{"formula": "AgCu4AuSn2", "sg": "Amm2, #38", "case": "neutral Sn-on-Cu antisite (SnCu) (site 1 of 2), 32-site supercell, all Δμ = 0 relative to the elemental phases", "xc": "BEEF-vdW", "remark": "doubtful: it includes the strain energy of another functional's geometry", "defect formation energy [eV]": 1.81}
{"formula": "TiTa2Te4", "sg": "C2/m, #12", "xc": "PET-OMat-S (machine-learned potential)", "shear modulus (Hill average) [GPa]": 41.18, "Young's modulus (Hill average) [GPa]": 102.6, "Poisson's ratio (Hill average)": 0.246, "longitudinal speed of sound in a polycrystal [km/s]": 3.676, "transverse speed of sound in a polycrystal [km/s]": 2.135, "elastic Debye temperature [K]": 244.0}
{"formula": "InAl2P2Sb", "sg": "P3m1, #156", "case": "Si substituting for P (SiP) (next to 3 Al and 1 In), x_Si = 12.5%", "xc": "r2SCAN", "lattice constant a [Å]": 4.070, "lattice constant c [Å]": 10.38, "mean distance from the doped site to its 4 nearest neighbours [Å]": 2.459, "change in volume per atom [%]": -0.010}
{"formula": "Nb3Au2", "sg": "I4/mmm, #139", "case": "Bi substituting for Nb (BiNb) (next to 5 Au and 9 Nb), substitution level 1/15", "xc": "r2SCAN", "density of states within about 0.4 eV of the Fermi level [states/eV per atom]": 0.634}
{"formula": "Pd3Au4Cu", "sg": "C2/m", "xc": "PET-MAD-S 1.6 (machine-learned potential)", "shear modulus (Hill average) [GPa]": 35.93, "Young's modulus (Hill average) [GPa]": 99.11, "Poisson's ratio (Hill average)": 0.379, "longitudinal speed of sound in a polycrystal [km/s]": 3.483, "transverse speed of sound in a polycrystal [km/s]": 1.536, "elastic Debye temperature [K]": 205.0}
{"formula": "CdGa4P4S", "sg": "Cm", "xc": "GAM", "mean electron mass [electron masses]": 0.18}
{"formula": "TaCoNiSi3", "sg": "R3m", "case": "(11-20) surface, 7.7 Å film", "xc": "PBEsol", "density of states within about 0.2 eV of the Fermi level [states/eV per atom]": 0.420}
{"formula": "Ca2YAg", "sg": "P4mm", "case": "(110) surface, 10.3 Å film", "xc": "optB88-vdW", "work function [eV]": 2.96}
{"formula": "MgCd7Se6Te2", "sg": "C2, #5", "xc": "r2SCAN", "lattice constant a [Å]": 13.89, "lattice constant b [Å]": 6.215, "lattice constant c [Å]": 12.41}
{"formula": "A15 Mo3Ge", "case": "Ni substituting for Ge (NiGe), x_Ni = 25%", "xc": "PBEsol", "density of states within about 0.4 eV of the Fermi level [states/eV per atom]": 0.582}
{"formula": "(110)-oriented In2SnSe surface", "sg": "I-42d, #122", "case": "film thickness 4.5 Å", "xc": "HSE06", "computed band gap [eV]": 1.60}
{"formula": "Ge2Te3", "sg": "P-31m", "case": "sheet, 1 layer", "xc": "rVV10", "density of states within about 0.2 eV of the Fermi level [states/eV per atom]": 0.566}
{"formula": "Li5Y3", "sg": "Amm2", "xc": "PET-OMat-S (machine-learned potential)", "energy of formation [eV per atom]": 0.16}
{"formula": "TlCdCrCl6", "sg": "P312, #149", "case": "neutral Cl vacancy (VCl), 27-site supercell, all Δμ = 0 relative to the elemental phases", "xc": "HSE06", "defect formation energy [eV]": 1.70}
{"formula": "delafossite LaCuO2", "sg": "R-3m", "case": "Nb substituting for Cu, 1 in 8", "xc": "r2SCAN", "net spin moment of the cell [μB]": 2, "largest spin moment on one atom [μB]": 1.404}
{"formula": "(10-10)-oriented SrPt2CuSi2 surface", "sg": "P-3m1, #164", "case": "film thickness 10.8 Å", "xc": "MACE-MPA-0 (machine-learned potential)", "surface energy [J/m²]": 1.31}
{"formula": "(110)-oriented ScIrCoGa surface", "sg": "F-43m, #216", "case": "film thickness 10.7 Å", "xc": "BEEF-vdW", "work function [eV]": 4.30}
{"formula": "(110)-oriented SrAuBiSe3 surface", "sg": "P21/m, #11", "case": "film thickness 10.8 Å", "xc": "LDA", "ionization potential [eV]": 4.87}
{"formula": "VMo4Ir5", "sg": "P4/mmm", "case": "(110) surface, 7.7 Å film", "xc": "HISS", "work function [eV]": 4.81}
{"formula": "Mo2VSe6", "sg": "Cm, #8", "case": "nanosheet, N = 2 layers", "xc": "rVV10", "net moment [μB per atom]": 0.08}
{"formula": "tetragonal silicon disulfide", "case": "Mn substituting for Si (MnSi), substitution level 1/8", "xc": "HSE06", "remark": "doubtful", "computed widest gap near the Fermi level [eV]": 1.587}
{"formula": "Sr2RhPtN", "sg": "P4/mmm, #123", "case": "O substituting for N (ON), substitution level 1/6", "xc": "HSE06", "substitution energy [eV]": -2.60}
{"formula": "RuIrCu", "sg": "P4/nmm", "case": "(001) surface, 10.8 Å film", "xc": "r2SCAN", "surface energy [J/m²]": 3.35}
{"formula": "LaO2", "sg": "P-1", "case": "Cl substituting for O (site 3 of 3), 1 in 18", "xc": "r2SCAN", "substitution energy [eV]": -0.89}